Task: estimate the DFT (r2SCAN) result for cleavage through a sheet of P on Al sites in the (111) plane of Al (Fm-3m) (3.63 P per nm² or 1 per 4 primitive cells of the plane, neutral cell, cut between atomic planes 2.30 Å apart).
Answer: rigid separation energy (at a rigid opening of 0.25 Å) 0.131 J/m², rigid separation energy (at a rigid opening of 0.45 Å) 0.348 J/m², rigid separation energy (at a rigid opening of 0.5 Å) 0.407 J/m², rigid separation energy (at a rigid opening of 0.65 Å) 0.579 J/m², rigid separation energy (at a rigid opening of 0.9 Å) 0.833 J/m² and rigid separation energy (at a rigid opening of 1.4 Å) 1.197 J/m²

Task: estimate the DFT (r2SCAN) result for (310) cleavage of RuAl (Pm-3m, #221) (cleaved between atomic layers 0.94 Å apart, each surface terminated by both Ru and Al) (remark: r2SCAN probably overstates the clean faces' magnetism).
Answer: rigid separation energy (at a rigid opening of 0.15 Å) 0.142 J/m², rigid separation energy (at a rigid opening of 0.3 Å) 0.496 J/m², rigid separation energy (at a rigid opening of 0.45 Å) 0.971 J/m², rigid separation energy (at a rigid opening of 0.6 Å) 1.496 J/m², rigid separation energy (at a rigid opening of 0.8 Å) 2.205 J/m² and rigid separation energy (at a rigid opening of 1.05 Å) 3.031 J/m²

Q: What does DFT (r2SCAN) give for (111) cleavage of ZnS (F-43m, #216) (interlayer spacing 2.34 Å at the cut, Zn termination on one face and S on the other)?
A: The rigid separation energy (at a rigid opening of 0.15 Å) is 0.081 J/m², the rigid separation energy (at a rigid opening of 0.3 Å) is 0.265 J/m², the rigid separation energy (at a rigid opening of 0.45 Å) is 0.498 J/m², the rigid separation energy (at a rigid opening of 0.6 Å) is 0.751 J/m², the rigid separation energy (at a rigid opening of 0.8 Å) is 1.087 J/m² and the rigid separation energy (at a rigid opening of 1.05 Å) is 1.480 J/m².

Q: What does DFT (r2SCAN) give for (100) cleavage through a layer of substitutional Bi on Si sites in Si (Fd-3m, #227) (Bi coverage 1.69 atoms nm⁻² or 1 per 4 primitive 1×1 cells, no net cell charge, cleavage through a 1.36 Å interlayer gap)?
A: The rigid separation energy (at a rigid opening of 0.25 Å) is 0.252 J/m², the rigid separation energy (at a rigid opening of 0.45 Å) is 0.734 J/m², the rigid separation energy (at a rigid opening of 0.54 Å) is 0.995 J/m², the rigid separation energy (at a rigid opening of 0.65 Å) is 1.312 J/m², the rigid separation energy (at a rigid opening of 0.9 Å) is 1.963 J/m² and the rigid separation energy (at a rigid opening of 1.4 Å) is 2.885 J/m².

Q: What does DFT (r2SCAN) give for cleavage on the (100) plane of TaAl3 (I4/mmm) (D022 structure, cut between atomic planes 1.92 Å apart, with Ta and Al outermost on both sides)?
A: The rigid separation energy (at a rigid opening of 1.05 Å) is 2.663 J/m², the rigid separation energy (at a rigid opening of 1.4 Å) is 3.418 J/m², the rigid separation energy (at a rigid opening of 1.9 Å) is 3.967 J/m², the rigid separation energy (at a rigid opening of 2.6 Å) is 4.225 J/m², the rigid separation energy (at a rigid opening of 3.6 Å) is 4.362 J/m² and the rigid separation energy (rigidly separated, far apart) is 4.419 J/m².

Task: estimate the DFT (r2SCAN) result for cleavage on the (0001) plane of WC (P-6m2) (WC-type structure, cut between atomic planes 1.42 Å apart, with C outermost on one side and W on the other).
Answer: rigid separation energy (at a rigid opening of 1.05 Å) 8.159 J/m², rigid separation energy (at a rigid opening of 1.4 Å) 10.068 J/m², rigid separation energy (at a rigid opening of 1.9 Å) 11.436 J/m², rigid separation energy (at a rigid opening of 2.6 Å) 12.111 J/m², rigid separation energy (at a rigid opening of 3.6 Å) 12.334 J/m² and rigid separation energy (rigidly separated, far apart) 12.404 J/m²

Q: What does DFT (r2SCAN) give for (100) cleavage of Au (Fm-3m, #225) (split where the atomic layer spacing is 2.06 Å)?
A: The rigid separation energy (at a rigid opening of 1.05 Å) is 1.237 J/m², the rigid separation energy (at a rigid opening of 1.4 Å) is 1.551 J/m², the rigid separation energy (at a rigid opening of 1.9 Å) is 1.827 J/m², the rigid separation energy (at a rigid opening of 2.6 Å) is 2.008 J/m², the rigid separation energy (at a rigid opening of 3.6 Å) is 2.090 J/m² and the rigid separation energy (rigidly separated, far apart) is 2.110 J/m².

Q: What does DFT (r2SCAN) give for (211) cleavage of TiN (Fm-3m, #225) (cleaved between atomic layers 0.86 Å apart, each surface terminated by both Ti and N) (remark: r2SCAN probably overstates the clean faces' magnetism)?
A: The rigid separation energy (at a rigid opening of 1.4 Å) is 5.787 J/m², the rigid separation energy (at a rigid opening of 1.9 Å) is 6.857 J/m², the rigid separation energy (at a rigid opening of 2.6 Å) is 7.526 J/m², the rigid separation energy (at a rigid opening of 3.6 Å) is 7.877 J/m² and the rigid separation energy (rigidly separated, far apart) is 8.022 J/m².

Task: estimate the DFT (r2SCAN) result for (111) cleavage through a layer of substitutional Li on Cu sites in Cu (Fm-3m, #225) (Li coverage 4.52 atoms nm⁻² or 1 per 4 primitive 1×1 cells, no net cell charge, cleavage through a 2.06 Å interlayer gap).
Answer: rigid separation energy (at a rigid opening of 2.2 Å) 2.720 J/m² and rigid separation energy (rigidly separated, far apart) 3.008 J/m²

Task: estimate the DFT (r2SCAN) result for (11-20) cleavage of GaN (P63mc, #186) (WZ, layer spacing at cut 1.59 Å, both faces Ga–N terminated).
Answer: rigid separation energy (at a rigid opening of 0.15 Å) 0.183 J/m², rigid separation energy (at a rigid opening of 0.3 Å) 0.623 J/m², rigid separation energy (at a rigid opening of 0.45 Å) 1.173 J/m², rigid separation energy (at a rigid opening of 0.49 Å) 1.327 J/m², rigid separation energy (at a rigid opening of 0.6 Å) 1.744 J/m² and rigid separation energy (at a rigid opening of 0.8 Å) 2.452 J/m²

Task: estimate the DFT (r2SCAN) result for (0001) cleavage of Ru (P63/mmc, #194) (split where the atomic layer spacing is 2.13 Å).
Answer: rigid separation energy (at a rigid opening of 1.05 Å) 3.420 J/m², rigid separation energy (at a rigid opening of 1.4 Å) 4.313 J/m², rigid separation energy (at a rigid opening of 1.9 Å) 5.119 J/m², rigid separation energy (at a rigid opening of 2.6 Å) 5.614 J/m², rigid separation energy (at a rigid opening of 3.6 Å) 5.821 J/m² and rigid separation energy (rigidly separated, far apart) 5.877 J/m²

Q: What does DFT (r2SCAN) give for (111) cleavage through a layer of substitutional Si on Pt sites in Pt (Fm-3m, #225) (Si coverage 3.72 atoms nm⁻² or 1 per 4 primitive 1×1 cells, no net cell charge, cleavage through a 2.27 Å interlayer gap) (remark: a lower, probably false magnetic state was set aside)?
A: The rigid separation energy (rigidly separated, far apart) is 3.568 J/m².

Task: estimate the DFT (r2SCAN) result for (100) cleavage of PbTe (Fm-3m, #225) (cleaved between atomic layers 3.27 Å apart, each surface terminated by both Pb and Te).
Answer: rigid separation energy (at a rigid opening of 1.4 Å) 0.411 J/m², rigid separation energy (at a rigid opening of 1.9 Å) 0.478 J/m², rigid separation energy (at a rigid opening of 2.6 Å) 0.521 J/m², rigid separation energy (at a rigid opening of 3.6 Å) 0.540 J/m² and rigid separation energy (rigidly separated, far apart) 0.546 J/m²

Q: What does DFT (r2SCAN) give for cleavage on the (001) plane of NiSi (Pnma) (MnP-type structure, axes b < a < c, cut between atomic planes 0.93 Å apart, with Si outermost on both sides)?
A: The rigid separation energy (at a rigid opening of 1.4 Å) is 3.271 J/m², the rigid separation energy (at a rigid opening of 1.9 Å) is 3.874 J/m², the rigid separation energy (at a rigid opening of 2.6 Å) is 4.186 J/m², the rigid separation energy (at a rigid opening of 3.6 Å) is 4.332 J/m² and the rigid separation energy (rigidly separated, far apart) is 4.390 J/m².

Task: estimate the DFT (PBEsol) result for cleavage through a sheet of Ti on Co sites in the (0001) plane of Co (P63/mmc) (4.78 Ti per nm² or 1 per 4 primitive cells of the plane, neutral cell, cut between atomic planes 1.98 Å apart).
Answer: rigid separation energy (at a rigid opening of 2.2 Å) 4.731 J/m² and rigid separation energy (rigidly separated, far apart) 5.134 J/m²

Q: What does DFT (r2SCAN) give for (10-10) cleavage through a layer of substitutional B on Al sites in AlN (P63mc, #186) (wurtzite-type, 1 B per 4 planar primitive cells (1.62 at./nm²), electrically neutral cell, fracture through the 1.79 Å gap between atomic planes, Al and N in the outermost layer of each face)?
A: The rigid separation energy (at a rigid opening of 0.25 Å) is 0.578 J/m², the rigid separation energy (at a rigid opening of 0.45 Å) is 1.426 J/m², the rigid separation energy (at a rigid opening of 0.65 Å) is 2.301 J/m², the rigid separation energy (at a rigid opening of 0.9 Å) is 3.265 J/m², the rigid separation energy (at a rigid opening of 1.4 Å) is 4.590 J/m² and the rigid separation energy (at a rigid opening of 2.2 Å) is 5.492 J/m².

Task: estimate the DFT (r2SCAN) result for cleavage on the (111) plane of ZrC (Fm-3m) (cut between atomic planes 1.36 Å apart, with Zr outermost on one side and C on the other) (remark: the electronic state may change as the cut opens; r2SCAN probably overstates the clean faces' magnetism).
Answer: rigid separation energy (at a rigid opening of 1.05 Å) 5.443 J/m², rigid separation energy (at a rigid opening of 1.4 Å) 7.226 J/m², rigid separation energy (at a rigid opening of 1.9 Å) 9.288 J/m², rigid separation energy (at a rigid opening of 2.6 Å) 10.004 J/m², rigid separation energy (at a rigid opening of 3.6 Å) 10.672 J/m² and rigid separation energy (rigidly separated, far apart) 10.950 J/m²

Q: What does DFT (r2SCAN) give for (100) cleavage of MoSi2 (I4/mmm, #139) (C11b crystal, both fracture surfaces (Mo+Si)-terminated, layer spacing 1.60 Å at the cleavage plane)?
A: The rigid separation energy (at a rigid opening of 1.4 Å) is 4.418 J/m², the rigid separation energy (at a rigid opening of 1.9 Å) is 5.120 J/m², the rigid separation energy (at a rigid opening of 2.6 Å) is 5.592 J/m², the rigid separation energy (at a rigid opening of 3.6 Å) is 5.844 J/m² and the rigid separation energy (rigidly separated, far apart) is 5.937 J/m².

Q: What does DFT (r2SCAN) give for (111) cleavage through a layer of substitutional Cu on Ag sites in Ag (Fm-3m, #225) (Cu coverage 3.42 atoms nm⁻² or 1 per 4 primitive 1×1 cells, no net cell charge, cleavage through a 2.37 Å interlayer gap)?
A: The rigid separation energy (at a rigid opening of 0.25 Å) is 0.161 J/m², the rigid separation energy (at a rigid opening of 0.45 Å) is 0.403 J/m², the rigid separation energy (at a rigid opening of 0.51 Å) is 0.481 J/m², the rigid separation energy (at a rigid opening of 0.65 Å) is 0.662 J/m², the rigid separation energy (at a rigid opening of 0.9 Å) is 0.959 J/m² and the rigid separation energy (at a rigid opening of 1.4 Å) is 1.408 J/m².

Task: estimate the DFT (r2SCAN) result for decohesion at a (110) layer of interstitial hydrogen atoms in InP (F-43m, #216) (In and P outermost on both fracture surfaces, cleaved across a 2.09 Å interplanar gap, 4.05 H atoms/nm² in the plane (1 per primitive planar cell), neutral supercell).
Answer: rigid separation energy (at a rigid opening of 2.2 Å) 1.485 J/m² and rigid separation energy (rigidly separated, far apart) 1.602 J/m²

Task: estimate the DFT (r2SCAN) result for (100) cleavage of TiSi2 (Fddd, #70) (structure type C54, axis convention c > a > b, cut across a 0.62 Å interlayer gap, each face ending in Si atoms) (remark: r2SCAN probably overstates the clean faces' magnetism).
Answer: rigid separation energy (at a rigid opening of 0.15 Å) 0.105 J/m², rigid separation energy (at a rigid opening of 0.3 Å) 0.361 J/m², rigid separation energy (at a rigid opening of 0.45 Å) 0.700 J/m², rigid separation energy (at a rigid opening of 0.6 Å) 1.079 J/m², rigid separation energy (at a rigid opening of 0.71 Å) 1.367 J/m² and rigid separation energy (at a rigid opening of 0.8 Å) 1.603 J/m²

Q: What does DFT (r2SCAN) give for (01-12) cleavage of Al2O3 (R-3c, #167) (corundum-type, cut across the 1.35 Å interlayer gap, O/O terminations)?
A: The rigid separation energy (at a rigid opening of 0.15 Å) is 0.253 J/m², the rigid separation energy (at a rigid opening of 0.3 Å) is 0.801 J/m², the rigid separation energy (at a rigid opening of 0.41 Å) is 1.268 J/m², the rigid separation energy (at a rigid opening of 0.45 Å) is 1.440 J/m², the rigid separation energy (at a rigid opening of 0.6 Å) is 2.064 J/m² and the rigid separation energy (at a rigid opening of 0.8 Å) is 2.792 J/m².

Task: estimate the DFT (r2SCAN) result for (001) cleavage of VAl3 (I4/mmm, #139) (D022 structure, cut between atomic planes 2.06 Å apart, with Al outermost on one side and V and Al on the other) (remark: r2SCAN probably overstates the clean faces' magnetism).
Answer: rigid separation energy (at a rigid opening of 0.15 Å) 0.113 J/m², rigid separation energy (at a rigid opening of 0.3 Å) 0.398 J/m², rigid separation energy (at a rigid opening of 0.45 Å) 0.773 J/m², rigid separation energy (at a rigid opening of 0.6 Å) 1.192 J/m², rigid separation energy (at a rigid opening of 0.64 Å) 1.306 J/m² and rigid separation energy (at a rigid opening of 0.8 Å) 1.758 J/m²

Task: estimate the DFT (r2SCAN) result for (10-11) cleavage of SiC (P63mc, #186) (4H crystal split into Si- and C-terminated halves between atomic planes separated by 0.48 Å) (remark: may depend on the slab's thickness).
Answer: rigid separation energy (rigidly separated, far apart) 8.263 J/m²